According to evGW0@r²SCAN, rhombohedral MgB2GeO6 (space group R-3, rhombohedral) has a calculated minimum direct band gap of 8.163 eV.
At the DFT (PBEsol) level, rhombohedral BeZn4Se4Te (space group R3m, rhombohedral) shows a calculated minimum direct band gap of 1.216 eV.
At the r2SCAN meta-GGA level, Ta4Os2NiPdSn4 (space group I-4) (+3% biaxial strain in the (001) plane) shows a calculated minimum direct band gap of 0.946 eV.
According to DFT (PBEsol), LiVRhTl (space group F-43m) has a calculated minimum direct band gap of 0.619 eV.
At the DFT-LDA level, monoclinic C2N4O4Te3 (space group C2/c, monoclinic) shows a calculated minimum direct band gap of 0.649 eV.
According to mBEEF, tetragonal cesium aluminum hydride Cs2AlH5 (space group P4/mmm, tetragonal) has a calculated minimum direct band gap of 2.864 eV.
According to HSE06 hybrid DFT, rhombohedral Cs4BeAsP (space group R3m, rhombohedral) has a calculated minimum direct band gap of 1.862 eV and an orientationally averaged effective hole mass (harmonic average) of 1.250 m0.
At the M08-HX level, In2Al3AsP4 (space group R3m) shows a calculated minimum direct band gap of 4.232 eV.